DFT results

Within rev-vdW-DF2, trigonal MoSn2S2Se4 (space group P-3m1) (P = 4.5 GPa) (remark: doubtful) is found to have an electronic density of states near the Fermi level (within about 0.2 eV) of 0.206 states/eV per atom.

rhombohedral MgAl (space group R-3m) (at the lattice parameters of InAl) was studied in DFT (PBEsol), where its electronic density of states near the Fermi level (within about 0.2 eV) equals 0.425 states/eV per atom and its average band velocity magnitude at EF equals 11.74 10⁵ m/s.

trigonal Ti2TaW3 (space group P3m1) ((0001)-plane biaxial strain: -0.8%) was studied in r2SCAN meta-GGA, where its electronic density of states near the Fermi level (within about 0.2 eV) equals 0.949 states/eV per atom, its E_strain equals 2.464 meV atom⁻¹ and its average of the two in-plane principal stresses (tension taken as positive) equals -2.806 GPa.

cubic niobium monoxide (space group Pm-3m) ((001)-plane biaxial strain: +1%) was studied in r2SCAN meta-GGA, where its electronic density of states near the Fermi level (within about 0.2 eV) equals 0.341 states/eV per atom, its E_strain equals 4.683 meV atom⁻¹ and its average of the two in-plane principal stresses (tension taken as positive) equals 5.899 GPa.

Within DFT (PBEsol), hexagonal Pt2Ge (space group P6_3/mmc) is found to have an electronic density of states near the Fermi level (within about 0.2 eV) of 0.541 states/eV per atom.

Within DFT (PBEsol), PtCu2 (space group Fm-3m) (remark: doubtful) is found to have an electronic density of states near the Fermi level (within about 0.2 eV) of 0.410 states/eV per atom and an average band velocity magnitude at EF of 3.032 10⁵ m/s.

Ti5Al2C3 (space group R-3m) (+1.5% biaxial strain in the (0001) plane) was studied in revTPSS, where its electronic density of states near the Fermi level (within about 0.2 eV) equals 0.309 states/eV per atom.

orthorhombic Ti4VCN4 (space group Immm) was studied in DFT (PBEsol), where its electronic density of states near the Fermi level (within about 0.2 eV) equals 0.451 states/eV per atom.

trigonal In3Te2S (space group P-3m1) ((0001)-plane biaxial strain: -1.5%) was studied in WC, where its electronic density of states near the Fermi level (within about 0.2 eV) equals 0.412 states/eV per atom.

monoclinic Fe2Ni5 (space group C2/m) was studied in DFT (PBEsol), where its electronic density of states near the Fermi level (within about 0.2 eV) equals 1.072 states/eV per atom, its spin polarisation near the Fermi level equals -67.95 % and its maximum local spin moment equals 2.608 μB.

Within DFT (PBE), MnPtAlSn (space group F-43m) is found to have an electronic density of states near the Fermi level (within about 0.2 eV) of 0.563 states/eV per atom, an average band velocity magnitude at EF of 3.008 10⁵ m/s, a spin polarisation near the Fermi level of -35.90 % and a maximum local spin moment of 3.503 μB.

monoclinic CoNiGeSi (space group P2_1) (-1.5% (010) biaxial strain, out-of-plane dimension fixed) was studied in DFT (PBE), where its electronic density of states near the Fermi level (within about 0.2 eV) equals 0.453 states/eV per atom, its E_strain equals 6.648 meV atom⁻¹ and its average of the two in-plane principal stresses (tension taken as positive) equals -6.246 GPa.

Within revPBE, AgAuIn2O4 (space group P-6m2) (remark: doubtful) is found to have an electronic density of states near the Fermi level (within about 0.2 eV) of 0.064 states/eV per atom.

Within DFT (PBEsol), tetragonal Ta4N5 (space group I4/m) is found to have an electronic density of states near the Fermi level (within about 0.2 eV) of 0.170 states/eV per atom.

Within DFT (PBEsol), MnCo3PbGe3 (space group R3) (on the lattice of MnCo3PbSi3) is found to have an electronic density of states near the Fermi level (within about 0.2 eV) of 0.628 states/eV per atom, a spin polarisation near the Fermi level of -58.97 % and a maximum local spin moment of 1.593 μB.

monoclinic Hf2TaS5Se (space group Cm) ((001)-plane biaxial strain: +3%) was studied in DFT-LDA, where its electronic density of states near the Fermi level (within about 0.2 eV) equals 0.323 states/eV per atom.

C15 ScCo2 was studied in DFT (PBEsol), where its electronic density of states near the Fermi level (within about 0.2 eV) equals 1.280 states/eV per atom, its spin polarisation near the Fermi level equals -27.05 % and its maximum local spin moment equals 0.843 μB.

Within DFT (PBEsol), cubic cesium hexachloromolybdate(IV) (space group Fm-3m) is found to have an electronic density of states near the Fermi level (within about 0.2 eV) of 0.731 states/eV per atom, a spin polarisation near the Fermi level of 100 %, a G_Hill of 5.62 GPa, an E_VRH of 14.55 GPa, a C11 of 16.87 GPa and a C12 of 9.31 GPa.

FeNiB2 (space group Pmn21) was studied in DFT-LDA (remark: doubtful), where its electronic density of states near the Fermi level (within about 0.2 eV) equals 0.392 states/eV per atom.

Within DFT (PBEsol), orthorhombic ordered Hf1.5Zr0.5N (space group Amm2) (P = 5 GPa) is found to have an electronic density of states near the Fermi level (within about 0.2 eV) of 0.427 states/eV per atom.

cubic Bi3ZnN (space group Pm-3m) was studied in DFT (PBE), where its electronic density of states near the Fermi level (within about 0.2 eV) equals 0.528 states/eV per atom.

cubic Mo6CoIr (space group Pm-3) was studied in DFT (PBE), where its electronic density of states near the Fermi level (within about 0.2 eV) equals 1.228 states/eV per atom, its spin polarisation near the Fermi level equals -11.48 % and its maximum local spin moment equals 1.187 μB.

Within DFT (PBEsol), rhombohedral Hf3Zr2CN4 (space group R3m) is found to have an electronic density of states near the Fermi level (within about 0.2 eV) of 0.307 states/eV per atom.

Within r2SCAN meta-GGA, monoclinic Al2AsN (space group Cm) ((010)-plane biaxial strain: +0.5%) is found to have an electronic density of states near the Fermi level (within about 0.2 eV) of 0.018 states/eV per atom, an E_strain of 0.496 meV atom⁻¹ and an average of the two in-plane principal stresses (tension taken as positive) of 1.055 GPa.